{"formula": "Ge3Si7", "sg": "P1", "case": "neutral Ge vacancy (site 3 of 3), 30-atom cell", "xc": "WC", "calculated gap between the highest occupied and lowest unoccupied levels [eV]": 0.000}
{"formula": "orthorhombic HfSnZr₂O₆S₂", "sg": "Fmm2", "case": "Cu-on-Zr substitution, sublattice concentration 1/4", "xc": "HSE06 hybrid DFT", "calculated gap between the highest occupied and lowest unoccupied levels [eV]": 2.604, "total spin magnetic moment of the cell [Bohr magnetons]": 1, "maximum local spin moment [Bohr magnetons]": 0.700}
{"formula": "rhombohedral ordered Cd₀.₅Hg₀.₅S₀.₅Se₀.₅", "sg": "R3m", "xc": "PBEsol+D3(BJ)", "calculated gap between the highest occupied and lowest unoccupied levels [eV]": 0.000}
{"formula": "cubic SrTiO₃", "case": "Bi-on-Ti substitution, sublattice concentration 1/8", "xc": "HSE06 hybrid DFT", "calculated gap between the highest occupied and lowest unoccupied levels [eV]": 0.000}
{"formula": "monoclinic LiSbSe₂", "sg": "P2₁/m", "case": "neutral Sb self-interstitial, simulation box of 32 atoms", "xc": "WC", "calculated gap between the highest occupied and lowest unoccupied levels [eV]": 0.000}
{"formula": "monoclinic Ga₄ScAlAs₆", "sg": "Cm", "case": "neutral As vacancy (site 4 of 6), simulation box of 36 atoms", "xc": "HSE06 hybrid DFT", "calculated gap between the highest occupied and lowest unoccupied levels [eV]": 0.387, "total spin magnetic moment of the cell [Bohr magnetons]": 1, "maximum local spin moment [Bohr magnetons]": 0.084}
{"formula": "trigonal ordered AlTe₀.₂₅Se₀.₅S₀.₂₅", "sg": "P3m1", "case": "As-on-Se substitution (site 2 of 2), sublattice concentration 1/8", "xc": "PBEsol0", "calculated gap between the highest occupied and lowest unoccupied levels [eV]": 0.000}
{"formula": "Ga2CS", "sg": "Cm", "case": "Al substituting for Ga (3-fold site), under +3.6% of biaxial strain in the (10-10) plane (on the ordered crystal's own axes), 1 in 16", "xc": "HSE06@PBE", "calculated gap between the highest occupied and lowest unoccupied levels [eV]": 1.762}
{"formula": "triclinic ordered InP₀.₇₅As₀.₂₅", "sg": "P1", "case": "Cd-on-In substitution (site 1 of 4), sublattice concentration 1/16", "xc": "DFT-LDA", "calculated gap between the highest occupied and lowest unoccupied levels [eV]": 0.000}
{"formula": "cubic ordered LiZn₀.₂₅Cd₀.₇₅As", "sg": "P-43m", "case": "neutral As vacancy, simulation box of 24 atoms", "xc": "PW91", "calculated gap between the highest occupied and lowest unoccupied levels [eV]": 0.000}
{"formula": "trigonal Mg₆S₅Se", "sg": "P3m1", "case": "As-on-Se substitution, sublattice concentration 1/4", "xc": "HSE06 hybrid DFT", "calculated gap between the highest occupied and lowest unoccupied levels [eV]": 0.000}
{"formula": "In2GaPAs2", "sg": "P3m1", "case": "Pb substituting for In (next to 4 As), 1 in 8", "xc": "GGA-PBEsol", "calculated gap between the highest occupied and lowest unoccupied levels [eV]": 0.000}
{"formula": "tetragonal In₂GaAs₃", "sg": "I-4m2", "case": "S-on-As substitution (next to 2 Ga and 2 In), sublattice concentration 1/15", "xc": "GGA-PBE", "calculated gap between the highest occupied and lowest unoccupied levels [eV]": 0.000}
{"formula": "ZnIn₂S₄", "case": "Bi-on-Zn substitution in a sheet, biaxially strained in plane by +1.2%, doped at 1 in 4", "xc": "PBE+rVV10L", "calculated gap between the highest occupied and lowest unoccupied levels [eV]": 0.000}
{"formula": "trigonal ordered CdS₀.₅Se₀.₅", "sg": "P3m1", "case": "Ga-on-Cd substitution (next to 1 S and 3 Se), 25% Ga doping", "xc": "DFT-LDA", "calculated gap between the highest occupied and lowest unoccupied levels [eV]": 0.000}
{"formula": "trigonal ordered In₀.₅Ga₀.₅N", "sg": "P3m1", "xc": "GGA-PBE", "calculated gap between the highest occupied and lowest unoccupied levels [eV]": 0.230}
{"formula": "monoclinic Bi₂Ti₄O₁₁", "sg": "C2/m", "case": "P-on-O substitution (site 2 of 6), 9.09% P doping", "xc": "GGA-PBEsol", "calculated gap between the highest occupied and lowest unoccupied levels [eV]": 0.000}
{"formula": "trigonal Ge", "sg": "P-3m1", "case": "neutral Ge self-interstitial, +1.5% biaxial strain in the (0001) plane, 36-atom supercell", "xc": "GGA-PBEsol", "calculated gap between the highest occupied and lowest unoccupied levels [eV]": 0.000}
{"formula": "tetragonal K₂MgH₄", "sg": "I4/mmm", "case": "Eu-on-K substitution, +3.6% (001) epitaxial strain, dopant fraction 1/18", "xc": "HSE06 hybrid DFT", "calculated gap between the highest occupied and lowest unoccupied levels [eV]": 0.000}
{"formula": "Ge3Si", "sg": "P63mc", "case": "Al substituting for Ge (next to 1 Ge and 3 Si), under -1.6% of biaxial strain in the (0001) plane, 4.17% Al", "xc": "GFN1-xTB (tight binding)", "calculated gap between the highest occupied and lowest unoccupied levels [eV]": 0.000}
{"formula": "Mo2S3Se", "sg": "Pmn21", "case": "neutral S vacancy (site 2 of 3), 24-atom cell", "xc": "r2SCAN+rVV10", "calculated gap between the highest occupied and lowest unoccupied levels [eV]": 0.184}
{"formula": "HfZrO4", "sg": "P-4m2", "case": "Sb substituting for Zr, 1 in 4", "xc": "HSE06@PBE", "calculated gap between the highest occupied and lowest unoccupied levels [eV]": 0.972, "total spin magnetic moment of the cell [Bohr magnetons]": 0.999, "maximum local spin moment [Bohr magnetons]": 0.219}
{"formula": "orthorhombic GaSb", "sg": "Cmc2₁", "case": "Sn-on-Sb substitution, 25% Sn doping, -1% biaxial strain in the (10-10) plane", "xc": "GGA-PBEsol", "calculated gap between the highest occupied and lowest unoccupied levels [eV]": 0.000}
{"formula": "tetragonal ScN", "sg": "I4/mmm", "case": "O-on-N substitution, -3% (001) epitaxial strain, dopant fraction 1/16", "xc": "GGA-PBE", "calculated gap between the highest occupied and lowest unoccupied levels [eV]": 0.000}